Within r2SCAN on HSE06 geometries, W on Hf's site next to a vacancy of O in monoclinic HfO2 (P21/c) (charge -1, spin 3/2, on the O site with 3 Hf at a mean 2.08 Å, about C1 symmetry) is found to have a N↑ − N↓ summed over all Hf atoms of 0.27 electrons, a N↑ − N↓ summed over all O atoms of 0.62 electrons and a N↑ − N↓ summed over all W atoms of 2.10 electrons.